[DFT-HSE06] monoclinic CdGeK2SSe3 [#8]: effective mass of electrons = 0.50 mₑ
[rVV10] rhombohedral Cl6Cu2Sn [#148], two-dimensional structure, 1L: effective mass of electrons = 0.32 mₑ
[DFT-r2SCAN] Cd4Zn6Se3STe6 [Cm]: effective mass of electrons = 0.12 mₑ
[DFT-r2SCAN] Ga2In2S3Se, two-dimensional structure: effective mass of electrons = 0.23 mₑ
[mTASK] trigonal F2O6P2Ti [#164], two-dimensional structure, 3 layers thick: effective mass of electrons = 1.14 mₑ
[WC] monoclinic Ca3Cl6Hg3O6Pb2Sn [#8]: effective mass of electrons = 0.64 mₑ
[r2SCAN+D4] triclinic Ca10N4SSe3 [#1]: effective mass of electrons = 0.35 mₑ
[DFT-r2SCAN] monoclinic K2Na2O4Th [#12]: effective mass of electrons = 0.63 mₑ
[DFT-PBEsol] CsRbK2Sr4Bi4 [I4mm]: effective mass of electrons = 0.16 mₑ
[rev-vdW-DF2] SbSe2 [C2/m] (remark: doubtful): effective mass of electrons = 0.19 mₑ
[DFT (LDA)] hexagonal Se2Zr [#186]: effective mass of electrons = 0.54 mₑ
[DFT-HSE06] triclinic In2S3Si [#2]: effective mass of electrons = 0.42 mₑ
[HSE12s] orthorhombic SeTe3W2 [#26]: effective mass of electrons = 0.46 mₑ
[vdW-DF-cx] monoclinic CdMgSSe [#8]: effective mass of electrons = 0.17 mₑ
[N12] monoclinic Lu4Na4S3Se5 [#8]: effective mass of electrons = 0.50 mₑ
[r2SCAN+D3(BJ)] monoclinic Ga2In2Se3Te [#6]: effective mass of electrons = 0.14 mₑ